Relaxed structures from a DFT study of interstitial Pt in Bi3SbTe6 (R-3m)

They can include metastable forms and reference structures, such as a clean host or a free molecule. Learned potentials proposed many of the starting structures, and made any amorphous part.

A periodic cell (Bi18PtSb6Te36, charge +1, atomic moments summing to 0.7 μB), relaxed in r2SCAN+rVV10:
61
Lattice="-4.3691 -2.5225 -10.4233 8.7383 5.045 -10.4233 0 -15.1351 0" pbc="T T T"
Bi 4.371 -0.064 -18.829
Sb 4.011 -7.822 -18.712
Te 2.159 1.161 -17.105
Te 4.37 -10.171 -17.022
Te 2.153 -6.34 -17.022
Te 4.326 -2.533 -16.978
Te 0.063 -12.701 -14.235
Te 2.262 -8.834 -14.186
Te 6.504 -8.837 -14.203
Te 0.022 -5.092 -14.245
Te 4.382 -5.149 -14.202
Te 2.178 -1.29 -14.23
Te 6.649 -1.269 -14.197
Te 4.37 2.498 -14.247
Bi -2.182 -11.397 -12.565
Bi 2.192 -11.404 -12.469
Bi 0.001 -7.603 -12.471
Sb 4.378 -7.606 -12.494
Bi -2.167 -3.819 -12.476
Bi 2.209 -3.835 -12.493
Bi 6.598 -3.805 -12.493
Sb 0.082 -0.025 -12.512
Bi 4.39 -0.036 -12.479
Bi 6.559 3.758 -12.494
Te -2.088 -13.982 -10.528
Te -2.153 -6.332 -10.455
Te 2.219 1.234 -10.455
Te -0.08 -10.184 -10.394
Te 4.381 -10.118 -10.438
Te 6.541 -6.361 -10.433
Te 2.205 -6.348 -10.436
Te -4.35 -2.564 -10.437
Te 4.383 -2.553 -10.438
Te 0.009 -2.532 -10.447
Te 6.59 1.203 -10.448
Pt -2.651 -11.669 -9.202
Bi 2.164 -8.886 -8.364
Bi 6.507 -8.94 -8.386
Sb 0 -5.081 -8.434
Bi 4.29 -5.101 -8.385
Bi -2.154 -1.335 -8.384
Bi 2.171 -1.295 -8.406
Bi 6.544 -1.269 -8.38
Sb 4.378 2.472 -8.432
Bi 0.026 -12.716 -8.245
Bi -2.22 -8.825 -8.246
Te -2.111 -3.87 -6.688
Te 2.125 -3.821 -6.684
Te 4.37 0.04 -6.684
Te 2.332 -11.408 -6.646
Te 4.356 -7.624 -6.634
Te 0.059 -7.481 -6.65
Te 0.01 -0.108 -6.552
Te -2.131 -11.366 -6.542
Te 0.01 -10.128 -3.857
Te 2.179 -6.281 -3.812
Te 0.01 -2.583 -3.808
Te 2.267 1.274 -3.77
Bi 0.044 -12.634 -2.073
Sb 0.057 -5.031 -2.09
Te -0.007 -7.5 -0.102

A periodic cell (Bi18PtSb6Te36, charge +4, atomic moments summing to 1.3 μB), relaxed in r2SCAN+rVV10:
61
Lattice="-4.3691 -2.5225 -10.4233 8.7383 5.045 -10.4233 0 -15.1351 0" pbc="T T T"
Sb 4.335 -7.53 -18.755
Bi 4.425 -0.067 -18.82
Te 1.981 1.145 -17.158
Te 4.324 -10.022 -17.07
Te 2.23 -6.293 -17.087
Te 4.383 -2.532 -17.042
Te 4.405 -12.59 -14.277
Te 2.251 -8.792 -14.215
Te 6.52 -8.753 -14.203
Te 0.004 -5.062 -14.23
Te 4.338 -5.076 -14.187
Te 6.617 -1.222 -14.216
Te 0.004 -12.804 -14.124
Te 2.019 -1.162 -14.123
Bi 2.27 -11.33 -12.492
Bi 6.602 -11.322 -12.525
Bi 0.03 -7.605 -12.488
Sb 4.357 -7.518 -12.516
Bi -2.152 -3.865 -12.453
Bi 6.537 -3.738 -12.489
Bi 4.429 0.065 -12.493
Bi -2.238 -11.364 -12.434
Bi 2.147 -3.822 -12.434
Sb 0.006 -15.129 -12.183
Te 4.37 -10.073 -10.495
Te 6.569 1.253 -10.494
Te -2.198 -13.864 -10.355
Te 0.011 -10.11 -10.425
Te -2.191 -6.294 -10.424
Te 2.185 -6.306 -10.425
Te 6.561 -6.318 -10.425
Te 0.002 -2.538 -10.355
Te 4.359 -2.502 -10.424
Te 2.185 1.262 -10.424
Sb 4.363 2.517 -8.665
Bi -0.059 -12.676 -8.356
Bi -2.166 -8.873 -8.361
Bi 2.224 -8.789 -8.417
Bi 6.523 -8.747 -8.396
Bi 4.34 -5.006 -8.361
Bi 2.101 -1.282 -8.356
Bi 6.608 -1.247 -8.416
Sb 0.013 -5.093 -8.333
Bi -2.231 -1.289 -8.324
Te 2.351 -11.448 -6.726
Te 0.034 -7.535 -6.665
Te 4.367 0.192 -6.725
Te -2.247 -11.389 -6.632
Te 4.367 -7.549 -6.619
Te -2.149 -3.857 -6.647
Te 2.12 -3.821 -6.633
Te -0.036 -0.021 -6.573
Pt 4.369 2.523 -5.213
Te -0.013 -10.08 -3.807
Te 2.141 -6.318 -3.763
Te 0.045 -2.59 -3.779
Te 2.39 1.378 -3.69
Sb 0.036 -5.081 -2.094
Bi -0.054 -12.545 -2.029
Te 0.001 -7.567 -0.001
Te 0.001 0 -0.001

A periodic cell (Bi18PtSb6Te36, charge +1, atomic moments summing to 0.7 μB), relaxed in r2SCAN+rVV10:
61
Lattice="-4.3691 -2.5225 -10.4233 8.7383 5.045 -10.4233 0 -15.1351 0" pbc="T T T"
Sb 4.33 -7.577 -18.837
Bi 4.372 -0.032 -18.824
Te 2.129 1.222 -17.154
Te 4.34 -10.033 -17.129
Te 2.211 -6.346 -17.126
Te 4.364 -2.522 -17.043
Te 4.349 -12.6 -14.299
Te -0.015 -5.058 -14.296
Te -0.082 -12.655 -14.22
Te 2.241 -8.792 -14.218
Te 6.51 -8.776 -14.215
Te 4.385 -5.093 -14.214
Te 2.092 -1.219 -14.21
Te 6.587 -1.215 -14.19
Bi 2.185 -11.337 -12.518
Bi 6.535 -11.342 -12.535
Bi 0.006 -7.568 -12.529
Sb 4.397 -7.538 -12.5
Bi -2.173 -3.815 -12.521
Bi 2.171 -3.788 -12.538
Bi 6.558 -3.735 -12.467
Bi 4.339 0.045 -12.532
Bi -2.194 -11.351 -12.385
Sb 0 -0.033 -12.429
Te 2.167 -13.855 -10.458
Te 4.367 -10.098 -10.489
Te 8.721 -10.075 -10.46
Te -2.186 -6.322 -10.46
Te 2.164 -6.293 -10.492
Te 6.547 -6.302 -10.461
Te -0.01 -2.52 -10.464
Te 4.367 -2.531 -10.461
Te 6.544 1.265 -10.465
Te -2.182 -13.885 -10.425
Te -0.004 -10.084 -10.449
Te 8.723 -2.505 -10.428
Bi 2.187 -8.815 -8.486
Sb -0.024 -5.009 -8.499
Bi 4.316 -5.019 -8.455
Sb 4.386 2.508 -8.502
Bi -2.192 -16.391 -8.381
Bi -0.019 -12.608 -8.395
Bi 6.534 -8.871 -8.447
Bi -2.207 -8.829 -8.391
Bi 6.546 -1.254 -8.384
Bi 2.148 -1.229 -8.398
Te -2.252 -11.383 -6.696
Te 2.261 -11.309 -6.68
Te 0.061 -7.51 -6.692
Te -2.117 -3.824 -6.716
Te 2.109 -3.802 -6.733
Te 4.362 0.092 -6.72
Te -0.008 -15.12 -6.624
Te 4.3 -7.602 -6.615
Pt 2.204 -8.832 -5.247
Te 0.075 -10.036 -3.869
Te 2.101 -6.362 -3.811
Te -0.02 -2.608 -3.781
Te 2.237 1.279 -3.764
Bi 0.038 -12.618 -2.052
Sb -0.039 -5.017 -2.012

A periodic cell (Bi18PtSb6Te36), relaxed in r2SCAN+rVV10:
61
Lattice="-4.3691 -2.5225 -10.4233 8.7383 5.045 -10.4233 0 -15.1351 0" pbc="T T T"
Sb 4.366 -7.54 -18.823
Bi 4.314 -0.003 -18.82
Te 2.09 -13.897 -17.095
Te 4.368 -9.978 -17.107
Te 2.251 -6.329 -17.078
Te 4.362 -2.502 -16.994
Te 4.008 -12.446 -14.505
Pt 6.317 1.546 -14.497
Te 6.504 -8.812 -14.211
Te 4.403 -5.119 -14.172
Te 0.013 -5 -14.206
Te 2.148 -1.213 -14.209
Te 6.712 -1.232 -14.204
Te -0.004 -12.631 -14.147
Te 2.232 -8.794 -14.138
Bi 4.457 0.14 -12.656
Bi 6.524 3.661 -12.625
Sb 0.045 -15.09 -12.452
Bi -2.198 -11.349 -12.469
Sb 4.416 -7.588 -12.476
Bi 0.026 -7.509 -12.461
Bi 2.244 -3.748 -12.483
Bi 6.577 -3.786 -12.403
Bi -2.095 -3.713 -12.354
Bi 2.123 -11.285 -12.298
Te -2.179 -13.859 -10.439
Te -4.363 -10.061 -10.413
Te -0.027 -10.058 -10.399
Te 4.387 -10.091 -10.409
Te 8.714 -10.088 -10.416
Te -2.19 -6.301 -10.411
Te 2.207 -6.29 -10.423
Te 6.578 -6.313 -10.422
Te 0.037 -2.488 -10.43
Te 4.385 -2.455 -10.442
Te 2.188 1.252 -10.422
Te 6.551 1.262 -10.404
Sb 0.077 -5.086 -8.459
Bi -2.219 -16.366 -8.433
Bi 0.017 -12.632 -8.377
Sb 4.356 -12.612 -8.424
Bi 2.222 -8.84 -8.392
Bi 6.533 -8.795 -8.367
Bi 4.396 -5.01 -8.421
Bi 6.546 -1.237 -8.362
Bi -2.22 -8.804 -8.303
Bi 2.182 -1.235 -8.349
Te -2.229 -11.379 -6.659
Te 2.253 -11.373 -6.662
Te 0.034 -7.482 -6.682
Te -2.117 -3.799 -6.749
Te 2.145 -3.825 -6.7
Te 4.372 0.087 -6.655
Te -0.013 -15.138 -6.611
Te 4.367 -7.532 -6.622
Te -0.006 -10.077 -3.805
Te 0.13 -2.635 -3.772
Te 2.158 -6.269 -3.735
Te 2.26 1.291 -3.738
Bi 0.02 -12.609 -2.064
Sb 0.1 -5.056 -1.96

A periodic cell (Bi18PtSb6Te36), relaxed in r2SCAN+rVV10 with forces of up to 0.18 eV/Å left:
61
Lattice="-4.3691 -2.5225 -10.4233 8.7383 5.045 -10.4233 0 -15.1351 0" pbc="T T T"
Sb 4.359 -7.583 -18.842
Bi 4.331 -0.016 -18.777
Te 2.102 -13.893 -17.097
Te 4.338 -10.009 -17.082
Te 2.274 -6.335 -17.075
Te 4.359 -2.535 -17.023
Te 0.029 -5.031 -14.331
Te -0.002 -12.638 -14.207
Te 4.356 -12.605 -14.204
Te 2.239 -8.811 -14.181
Te 6.531 -8.83 -14.206
Te 4.399 -5.118 -14.201
Te 6.571 -1.265 -14.19
Te 2.135 -1.201 -14.201
Sb 0.021 -15.082 -12.532
Bi -2.187 -11.346 -12.457
Sb 4.423 -7.579 -12.536
Bi 0.013 -7.498 -12.478
Bi -2.111 -3.814 -12.474
Bi 2.159 -3.8 -12.451
Bi 4.367 0.008 -12.451
Bi 6.568 3.766 -12.46
Bi 2.2 -11.336 -12.445
Bi 6.568 -3.805 -12.449
Pt 0.095 -4.98 -10.511
Te -2.19 -13.886 -10.408
Te -4.366 -10.09 -10.418
Te -0.005 -10.079 -10.412
Te 4.363 -10.094 -10.412
Te -2.285 -6.373 -10.449
Te 2.329 -6.417 -10.417
Te 6.544 -6.309 -10.412
Te -4.354 -2.544 -10.41
Te 4.345 -2.54 -10.411
Te -0.022 -2.334 -10.411
Te 2.186 1.245 -10.415
Te 6.562 1.252 -10.421
Bi -0.007 -12.631 -8.383
Bi -2.207 -8.865 -8.351
Bi 2.187 -8.883 -8.353
Bi 6.54 -8.836 -8.38
Bi 6.542 -1.271 -8.362
Sb 4.36 2.51 -8.426
Bi -2.227 -16.377 -8.343
Bi 4.375 -5.062 -8.345
Bi 2.177 -1.257 -8.338
Sb -0.022 -5.063 -7.921
Te -2.234 -11.423 -6.67
Te 2.253 -11.427 -6.669
Te 4.363 -7.579 -6.604
Te -0.009 -0.005 -6.599
Te 4.393 0.087 -6.648
Te -0.006 -7.661 -6.532
Te -2.263 -3.753 -6.531
Te 2.227 -3.765 -6.527
Te 2.234 -13.842 -3.761
Te 0.004 -10.118 -3.782
Te 2.123 -6.297 -3.77
Te -0.013 -2.589 -3.773
Sb -0.014 -5.06 -2.089
Bi 0.027 -12.621 -2.023

A periodic cell (Bi18PtSb6Te36), relaxed in r2SCAN+rVV10:
61
Lattice="-4.3691 -2.5225 -10.4233 8.7383 5.045 -10.4233 0 -15.1351 0" pbc="T T T"
Sb 4.367 -7.584 -18.801
Bi 4.362 -0.041 -18.828
Te 2.088 -13.928 -17.103
Te 4.365 -10.034 -17.096
Te 2.255 -6.337 -17.107
Te 4.365 -2.528 -17.028
Te -0.041 -12.73 -14.197
Te 4.368 -12.612 -14.244
Te 2.227 -8.813 -14.192
Te 6.51 -8.796 -14.177
Te 4.368 -5.119 -14.166
Te 0.012 -5.048 -14.242
Te 2.064 -1.234 -14.199
Te 6.587 -1.233 -14.192
Bi 2.192 -11.361 -12.483
Bi 0.012 -7.552 -12.486
Sb 4.386 -7.572 -12.47
Bi 6.577 -3.782 -12.486
Bi 4.364 0.012 -12.483
Bi 6.556 3.786 -12.484
Sb -0.012 -15.14 -12.368
Bi -2.21 -11.329 -12.437
Bi -2.144 -3.799 -12.444
Bi 2.194 -3.816 -12.439
Te -2.174 -13.866 -10.417
Te 0.001 -10.092 -10.424
Te 4.359 -10.094 -10.431
Te -2.185 -6.306 -10.424
Te 2.185 -6.306 -10.425
Te 6.555 -6.306 -10.425
Te 0.012 -2.518 -10.419
Te 4.37 -2.518 -10.425
Te 2.185 1.262 -10.425
Te 6.545 1.255 -10.432
Sb 4.382 2.529 -8.479
Bi 0.006 -12.624 -8.366
Bi -2.207 -8.83 -8.363
Bi 2.177 -8.796 -8.411
Bi 6.514 -8.813 -8.405
Bi 4.359 -5.059 -8.364
Sb -0.016 -5.039 -8.38
Bi -2.185 -1.263 -8.366
Bi 2.179 -1.25 -8.367
Bi 6.581 -1.282 -8.412
Te -2.217 -11.379 -6.656
Te 2.306 -11.376 -6.65
Te 0.002 -7.492 -6.684
Te -2.138 -3.816 -6.672
Te 2.144 -3.799 -6.658
Te 4.412 0.118 -6.651
Te 4.359 -7.563 -6.607
Te 0.002 0 -6.605
Pt 4.369 2.524 -5.213
Te 0.006 -10.084 -3.821
Te 0.006 -2.578 -3.754
Te 2.115 -6.273 -3.742
Te 2.283 1.317 -3.745
Bi 0.009 -12.571 -2.021
Sb 0.003 -5.027 -2.047
Te 0 -7.567 -0.001
Te 0.001 0 -0.002

A periodic cell (Bi36PtSb12Te72, charge +1, atomic moments summing to 0.7 μB), relaxed in r2SCAN+rVV10:
121
Lattice="-4.3691 -12.6126 10.4233 -13.1074 2.5225 10.4233 -13.1074 -2.5225 -10.4233" pbc="T T T"
Te -15.342 -3.833 -6.689
Te -17.452 -2.575 -3.775
Te -13.097 -2.521 -3.811
Te -15.32 -6.258 -3.746
Te -8.743 -2.672 -3.74
Sb -17.472 -5.045 -2.055
Bi -19.663 -1.264 -2.082
Bi -15.287 -1.262 -2.057
Bi -15.295 -8.832 -2.046
Bi -13.123 -5.019 -2.009
Bi -10.979 -1.272 -2.018
Bi -6.516 -1.273 -2.022
Sb -8.759 -5.057 -1.835
Te -15.292 -11.356 -0.002
Te -17.481 -7.563 0.003
Te -13.106 -7.569 0.015
Te -8.743 -7.568 0.04
Te -19.655 -3.781 -0.035
Te -15.29 -3.783 0.001
Te -10.928 -3.785 0.039
Te -6.553 -3.785 0.036
Te -13.104 -0.004 0.001
Te -8.742 -0.008 0.009
Te -4.382 -0.01 -0.011
Sb -21.824 -2.508 1.84
Bi -19.661 -13.86 2.036
Bi -15.257 -13.832 2.016
Bi -21.843 -10.095 2.035
Sb -17.478 -10.088 2.02
Bi -24.067 -6.294 2.022
Bi -19.606 -6.295 2.019
Bi -26.215 -2.562 2.019
Bi -17.459 -2.549 2.009
Sb -4.376 -2.522 2.05
Bi -13.111 -10.096 2.059
Bi -15.297 -6.305 2.058
Bi -10.924 -6.304 2.084
Bi -6.559 -6.303 2.083
Sb -13.111 -2.522 2.058
Bi -8.737 -2.525 2.082
Te -17.471 -12.562 3.735
Te -24.097 -8.853 3.734
Te -19.612 -8.85 3.735
Te -21.841 -4.896 3.742
Te -23.902 -1.331 3.74
Te -19.781 -1.329 3.716
Te -15.265 -1.312 3.748
Te -21.851 -12.615 3.812
Te -13.118 -12.627 3.809
Te -15.369 -8.877 3.756
Te -10.89 -8.877 3.779
Te -6.62 -8.874 3.775
Te -26.227 -5.056 3.805
Te -8.754 -5.053 3.846
Te -17.488 -5.045 3.81
Te -13.134 -4.992 3.778
Te -4.373 -4.989 3.773
Te -10.995 -1.298 3.772
Te -6.506 -1.291 3.772
Pt -21.846 -2.522 5.211
Te -24.069 -11.303 6.648
Te -21.835 -7.554 6.615
Te -13.103 -7.567 6.613
Te -4.351 -7.558 6.6
Te -17.463 0.009 6.621
Te -8.726 0.008 6.579
Te -19.581 -11.304 6.666
Te -15.34 -11.331 6.686
Te -10.856 -11.329 6.688
Te -6.604 -11.312 6.666
Te -26.185 -7.611 6.678
Te -17.483 -7.617 6.691
Te -8.727 -7.626 6.667
Te -10.969 -3.754 6.659
Te -23.906 -3.717 6.71
Te -19.791 -3.712 6.685
Te -15.241 -3.737 6.691
Te -6.479 -3.748 6.653
Te -13.105 -0.054 6.654
Bi -8.736 -2.519 8.344
Bi -10.918 1.26 8.343
Sb -26.214 -10.088 8.366
Bi -21.842 -10.086 8.364
Sb -17.474 -10.092 8.405
Bi -13.109 -10.087 8.388
Sb -8.738 -10.085 8.399
Bi -4.373 -10.082 8.366
Bi -24.013 -6.34 8.418
Bi -19.698 -6.347 8.409
Bi -15.291 -6.32 8.389
Bi -10.929 -6.32 8.379
Bi -6.546 -6.315 8.368
Bi -17.476 -2.485 8.405
Sb -13.103 -2.522 8.376
Bi -15.293 1.266 8.375
Te -26.211 -12.609 10.386
Te -21.845 -12.61 10.409
Te -24.029 -8.829 10.424
Te -19.663 -8.825 10.428
Te -15.292 -8.829 10.433
Te -10.922 -8.83 10.424
Te -6.555 -8.831 10.411
Te -17.485 -5.046 10.435
Te -13.094 -5.033 10.436
Te -8.735 -5.039 10.411
Te -15.292 -1.262 10.425
Te -10.923 -1.261 10.387
Bi -24.046 -11.318 12.43
Sb -13.108 -7.573 12.446
Bi -19.658 -11.348 12.472
Bi -15.297 -11.344 12.479
Bi -10.918 -11.34 12.47
Sb -21.847 -7.568 12.483
Bi -17.473 -7.574 12.481
Bi -15.292 -3.79 12.476
Te -17.492 -10.099 14.244
Te -21.875 -10.046 14.17
Te -13.119 -10.03 14.181
Te -15.24 -6.35 14.183
Te -15.226 -8.782 17.073
Te -17.469 -10.091 20.832

A periodic cell (Bi36PtSb12Te72, charge +3, atomic moments summing to 0.7 μB), relaxed in r2SCAN+rVV10:
121
Lattice="-4.3691 -12.6126 10.4233 -13.1074 2.5225 10.4233 -13.1074 -2.5225 -10.4233" pbc="T T T"
Te -15.322 -3.825 -6.681
Te -17.452 -2.589 -3.799
Te -13.117 -2.511 -3.815
Te -15.305 -6.267 -3.747
Te -8.733 -2.754 -3.71
Bi -15.281 -8.827 -2.056
Sb -17.475 -5.05 -2.089
Bi -19.665 -1.269 -2.113
Bi -15.309 -1.261 -2.059
Bi -13.123 -4.981 -2.006
Bi -11.005 -1.267 -2.015
Bi -6.471 -1.252 -2
Sb -8.761 -5.058 -1.706
Te -19.639 -3.787 -0.067
Te -15.291 -11.358 0.014
Te -17.486 -7.562 0.026
Te -13.095 -7.562 0.008
Te -15.291 -3.783 0.001
Te -26.194 -0.006 -0.009
Te -17.487 -0.004 -0.008
Te -13.1 -0.006 -0.027
Te -8.739 -0.018 0.013
Te -4.388 -0.024 -0.023
Te -8.745 -7.589 0.071
Te -10.942 -3.779 0.067
Te -6.542 -3.784 0.066
Sb -21.824 -2.511 1.705
Bi -19.634 -13.853 2.041
Bi -15.238 -13.794 2.005
Bi -21.845 -10.084 2.024
Sb -17.467 -10.077 2.028
Bi -24.111 -6.313 2.001
Bi -19.577 -6.303 2.017
Bi -26.219 -2.591 2.017
Bi -17.459 -2.584 2.007
Bi -13.101 -10.073 2.054
Bi -15.274 -6.307 2.058
Bi -10.92 -6.298 2.113
Bi -6.549 -6.306 2.112
Sb -13.107 -2.517 2.089
Bi -8.731 -2.514 2.109
Sb -4.358 -2.52 2.088
Te -17.468 -12.568 3.739
Te -24.091 -8.843 3.736
Te -19.611 -8.85 3.737
Te -21.848 -4.813 3.71
Te -23.839 -1.361 3.709
Te -19.818 -1.353 3.68
Te -15.277 -1.302 3.749
Te -21.831 -12.606 3.799
Te -13.112 -12.603 3.815
Te -15.355 -8.87 3.763
Te -10.885 -8.881 3.799
Te -6.611 -8.884 3.795
Te -26.238 -5.063 3.801
Te -17.465 -5.056 3.812
Te -13.132 -4.979 3.798
Te -4.366 -4.988 3.796
Te -10.997 -1.284 3.785
Te -6.495 -1.284 3.785
Te -8.745 -5.049 3.865
Pt -21.846 -2.523 5.213
Te -24.072 -11.299 6.623
Te -21.841 -7.577 6.611
Te -13.12 -7.574 6.629
Te -4.352 -7.553 6.613
Te -10.981 -3.764 6.642
Te -6.479 -3.76 6.639
Te -13.111 -0.056 6.631
Te -17.452 0.017 6.626
Te -8.732 0.003 6.56
Te -19.596 -11.311 6.657
Te -15.341 -11.335 6.689
Te -10.863 -11.335 6.683
Te -6.601 -11.313 6.66
Te -26.185 -7.596 6.674
Te -17.487 -7.61 6.686
Te -8.733 -7.627 6.665
Te -23.876 -3.69 6.744
Te -19.851 -3.686 6.714
Te -15.258 -3.741 6.688
Sb -26.218 -10.089 8.33
Sb -13.116 -2.525 8.342
Bi -8.745 -2.531 8.316
Bi -10.927 1.261 8.313
Bi -21.853 -10.109 8.367
Sb -17.486 -10.104 8.395
Bi -13.106 -10.096 8.401
Sb -8.741 -10.086 8.393
Bi -4.379 -10.085 8.365
Bi -23.985 -6.351 8.417
Bi -19.715 -6.385 8.421
Bi -15.318 -6.328 8.383
Bi -10.931 -6.325 8.38
Bi -6.558 -6.32 8.368
Bi -17.472 -2.455 8.41
Bi -15.273 1.275 8.374
Te -26.207 -12.588 10.353
Te -24.029 -8.828 10.424
Te -19.664 -8.823 10.408
Te -15.289 -8.824 10.433
Te -10.921 -8.829 10.425
Te -6.559 -8.836 10.41
Te -17.496 -5.04 10.433
Te -13.088 -5.02 10.449
Te -8.736 -5.026 10.412
Te -15.291 -1.261 10.425
Te -10.933 -1.26 10.36
Bi -24.074 -11.305 12.43
Sb -13.105 -7.572 12.45
Bi -19.672 -11.352 12.481
Bi -15.288 -11.337 12.478
Bi -10.913 -11.333 12.471
Sb -21.841 -7.568 12.518
Bi -17.467 -7.572 12.482
Bi -15.31 -3.797 12.476
Te -21.876 -10.06 14.174
Te -17.493 -10.103 14.233
Te -13.114 -10.028 14.18
Te -15.242 -6.346 14.187
Te -15.234 -8.774 17.054

A periodic cell (Bi36PtSb12Te72), relaxed in r2SCAN+rVV10:
121
Lattice="-4.3691 -12.6126 10.4233 -13.1074 2.5225 10.4233 -13.1074 -2.5225 -10.4233" pbc="T T T"
Te -15.369 -3.853 -6.689
Te -13.11 -2.555 -3.765
Te -15.336 -6.263 -3.746
Te -17.471 -2.563 -3.736
Te -8.755 -2.618 -3.71
Bi -15.323 -8.853 -2.081
Bi -13.112 -5.062 -1.991
Sb -8.754 -5.063 -1.983
Sb -17.449 -5.024 -2.032
Bi -19.667 -1.27 -2.029
Bi -15.278 -1.286 -2.004
Bi -10.949 -1.287 -2.015
Bi -6.565 -1.285 -2.037
Te -15.262 -11.429 -0.075
Te -17.507 -7.506 -0.059
Te -21.836 -7.574 0.014
Te -13.149 -7.596 0.03
Te -8.747 -7.573 0.021
Te -24.033 -3.785 0.006
Te -19.649 -3.795 0.013
Te -15.288 -3.78 0.005
Te -10.929 -3.79 0.021
Te -6.56 -3.791 0.009
Te -17.48 -0.005 0.014
Te -8.745 -0.005 0.006
Te -4.382 -0.009 0.003
Pt -15.787 -9.136 1.313
Bi -15.292 -13.89 2.047
Bi -24.042 -6.292 2.031
Bi -6.564 -6.306 2.04
Bi -26.211 -2.541 2.027
Sb -21.834 -2.517 1.99
Bi -17.473 -2.541 2.042
Sb -13.097 -2.512 2.021
Bi -8.741 -2.532 2.042
Sb -4.382 -2.537 1.992
Bi -19.708 -13.939 2.054
Bi -21.922 -10.099 2.061
Bi -19.662 -6.298 2.059
Bi -10.918 -6.304 2.063
Sb -17.881 -10.329 2.151
Bi -13.091 -10.112 2.175
Bi -15.294 -6.289 2.18
Te -24.124 -8.861 3.736
Te -6.608 -8.873 3.732
Te -21.856 -4.962 3.725
Te -4.373 -4.977 3.731
Te -23.965 -1.317 3.724
Te -19.723 -1.298 3.724
Te -15.23 -1.297 3.739
Te -10.977 -1.282 3.738
Te -6.494 -1.303 3.732
Te -13.125 -12.673 3.844
Te -21.858 -12.623 3.802
Te -10.777 -8.848 3.777
Te -26.212 -5.043 3.793
Te -17.523 -5.028 3.848
Te -8.741 -5.046 3.797
Te -13.045 -4.906 3.779
Te -17.497 -12.704 3.85
Te -19.742 -8.806 3.857
Te -15.208 -8.783 3.921
Te -4.395 -7.582 6.594
Te -17.49 -0.015 6.634
Te -8.74 -0.005 6.645
Te -24.058 -11.334 6.683
Te -19.592 -11.318 6.716
Te -15.361 -11.33 6.708
Te -10.908 -11.345 6.675
Te -6.646 -11.338 6.674
Te -26.195 -7.632 6.674
Te -21.87 -7.557 6.661
Te -17.484 -7.636 6.711
Te -13.096 -7.56 6.657
Te -8.751 -7.645 6.696
Te -23.974 -3.756 6.72
Te -19.741 -3.753 6.715
Te -15.235 -3.755 6.705
Te -6.494 -3.754 6.698
Te -10.975 -3.745 6.718
Te -13.113 -0.076 6.705
Sb -26.178 -10.087 8.384
Bi -21.855 -10.075 8.417
Sb -17.499 -10.103 8.427
Bi -13.126 -10.091 8.393
Sb -8.769 -10.113 8.379
Bi -4.385 -10.082 8.37
Bi -24.044 -6.311 8.43
Bi -19.687 -6.321 8.408
Bi -15.289 -6.319 8.403
Bi -10.923 -6.314 8.415
Bi -6.542 -6.323 8.388
Bi -17.486 -2.523 8.397
Sb -13.113 -2.528 8.426
Bi -8.731 -2.518 8.403
Bi -15.317 1.248 8.386
Bi -10.918 1.258 8.393
Te -26.224 -12.607 10.425
Te -17.478 -12.605 10.432
Te -4.382 -12.61 10.424
Te -6.638 -8.883 10.379
Te -24.029 -8.835 10.422
Te -19.655 -8.835 10.432
Te -15.293 -8.83 10.431
Te -10.928 -8.835 10.431
Te -17.48 -5.05 10.436
Te -13.109 -5.045 10.43
Te -15.297 -1.265 10.426
Sb -21.839 -7.566 12.44
Sb -13.127 -7.573 12.415
Bi -10.927 -11.355 12.462
Bi -24.048 -11.345 12.46
Bi -19.656 -11.349 12.468
Bi -15.304 -11.341 12.466
Bi -17.474 -7.584 12.466
Bi -15.284 -3.779 12.46
Te -17.48 -10.093 14.226
Te -21.855 -10.026 14.156
Te -13.111 -10.017 14.156
Te -15.231 -6.343 14.155
Te -15.235 -8.797 17.113
